DFT results

[r2SCAN] gallium mononitride (GaN): mean longitudinal polar phonon = 91 meV